Simulation summary

DFT-LDA gives Ti2CoNiSi2 (Pmc21) (remark: doubtful: it includes the strain energy of another functional's geometry) a ΔE_mix vs. Pnma TiCoSi and Pnma TiNiSi of 7.791 meV/atom.